formula; system; functional; remark; initial-state oxygen 1s core-electron binding energy minus its mean value in the film without defects [eV]; initial-state O 1s core-level shift (CLS) from the same atom's binding energy in the pristine structure [eV]
amorphous In-Zn-O with In:Zn = 1:1; "O atom (bonded to 3 In and 1 Zn; 3.56 Å from the defect) at interstitial H (charge +1; as a hydroxyl; nearest metals Zn at 2.5 Å, Zn at 2.6 Å, Zn at 2.6 Å, Zn at 2.7 Å and Zn at 2.7 Å)"; DFT (r2SCAN); "not checked against measurements; a learned potential made the glass; the structure isn't a minimum in HSE06; includes a lasting rearrangement of the glass; without the cell's charged background, about 0.2 eV higher per unit of positive charge; with the core hole its sign may differ"; -0.20; -0.09
a-InGaZnO4 (low density, 4.75 g/cc); "O atom (bonded to 2 Ga and 1 Zn; 2.76 Å from the defect) at interstitial H (charge -1; as H on metal; nearest metals In at 1.8 Å, Ga at 3.0 Å, Ga at 3.0 Å, In at 3.0 Å and Zn at 3.1 Å)"; DFT (r2SCAN); "not checked against measurements; a learned potential made the glass; usually not the lowest form at this charge; without the cell's charged background, about 0.2 eV higher per unit of positive charge; with the core hole its sign may differ"; -0.08; -0.31
amorphous In-Ga-Zn-O (In:Ga:Zn = 1:1:2); "O atom (bonded to 2 Ga and 1 Zn; 3.86 Å from the defect) at interstitial H (charge -1; as a hydroxyl; nearest metals Zn at 2.4 Å, Zn at 2.5 Å, In at 2.7 Å, Zn at 2.8 Å and Zn at 3.3 Å)"; DFT (r2SCAN); "not checked against measurements; a learned potential made the glass; metals trap two of the electrons, and in HSE06 such forms are almost never as stable as charge +1; includes a lasting rearrangement of the glass; without the cell's charged background, about 0.2 eV higher per unit of positive charge; with the core hole its sign may differ"; 0.00; -0.07
amorphous In-Ga-Zn-O (In:Ga:Zn = 3:1:1); "O atom (bonded to 3 In; to 4 In without the defect; 2.84 Å from the defect) at an O vacancy holding one H (charge +1; as H on metal; the missing O was bonded to 1 In and 3 Zn; nearest metals Zn at 2.0 Å, Zn at 2.1 Å, Zn at 2.4 Å, In at 2.5 Å and In at 3.0 Å)"; DFT (r2SCAN); "not checked against measurements; a learned potential made the glass; without the cell's charged background, about 0.2 eV higher per unit of positive charge; with the core hole its sign may differ"; -0.06; -0.24
amorphous In-Ga-O with In:Ga = 3:1; "O atom (bonded to 3 In; to 4 In without the defect; 2.05 Å from the defect) at an O vacancy (charge 0; the missing O was bonded to 4 In; nearest metals In at 1.8 Å, In at 2.2 Å, In at 2.3 Å, In at 2.4 Å and Ga at 3.6 Å)"; DFT (r2SCAN); "not checked against measurements; a learned potential made the glass; with the core hole its sign may differ"; -0.03; 0.27
amorphous In-Ga oxide (In:Ga = 2:1); "O atom (bonded to 1 In and 2 Ga; 3.28 Å from the defect) at an O vacancy (charge 0; the missing O was bonded to 2 In and 1 Ga; nearest metals In at 1.5 Å, In at 1.8 Å, Ga at 1.9 Å, Ga at 3.5 Å and In at 3.6 Å)"; DFT (r2SCAN); "not checked against measurements; a learned potential made the glass; with the core hole its sign may differ"; 0.05; -0.02
amorphous Ga-Zn oxide (Ga:Zn = 5:1); "O atom (neighbours Ga at 1.82 Å (which has 4 O), Ga at 1.91 Å (4 O), Ga at 2.06 Å (6 O); 2.67 Å from the defect) at an O vacancy (charge 0; the missing O was bonded to 3 Ga; nearest metals Ga at 1.6 Å, Ga at 1.6 Å, Ga at 2.3 Å, Ga at 3.3 Å and Ga at 3.7 Å)"; DFT (r2SCAN); "not checked against measurements; a learned potential made the glass; with the core hole its sign may differ"; 0.07; 0.40
amorphous In-Ga-Zn oxide (In:Ga:Zn = 4:2:3); "O atom (bonded to 1 In and 3 Zn; to 2 In and 1 Zn without the defect; 2.61 Å from the defect) at interstitial H (charge -1; as H on metal; nearest metals In at 1.7 Å, In at 2.1 Å, Zn at 2.9 Å, Ga at 3.0 Å and In at 3.1 Å)"; DFT (r2SCAN); "not checked against measurements; a learned potential made the glass; usually not the lowest form at this charge; without the cell's charged background, about 0.2 eV higher per unit of positive charge; with the core hole its sign may differ"; -0.67; -0.25